{"formula": "low-density amorphous structure of InGaZnO4 at 5.53 grams per cubic centimetre", "case": "O atom (bonded to 1 In and 3 Zn at 1.94 to 2.12 Å), defect-free, melt-quenched sample 7", "xc": "HSE06 on r2SCAN geometries", "remark": "such values missed their lab check; a learned potential made the glass", "quadrupole coupling C_Q of ¹⁷O [MHz]": 3.44}